Simulation summary

## Cu3Au2Ge (Cmmm, no. 65)
DFT (r2SCAN) results
reflectance (450 nm): 60 %
reflectance (550 nm): 65 %
reflectance (633 nm): 70 %
reflectance (650 nm): 71 %

## Ti2RuS4 (C2/m)
DFT (r2SCAN) results
reflectance (450 nm): 36 %
reflectance (550 nm): 40 %
reflectance (633 nm): 42 %
reflectance (650 nm): 42 %

## Hf3Pt12Au (P4/mmm, no. 123)
DFT (r2SCAN) results
reflectance (450 nm): 57 %
reflectance (550 nm): 60 %
reflectance (633 nm): 59 %
reflectance (650 nm): 59 %

## MgAu5Al (P4/mmm)
DFT (r2SCAN) results
reflectance (450 nm): 72 %
reflectance (550 nm): 77 %
reflectance (633 nm): 83 %
reflectance (650 nm): 84 %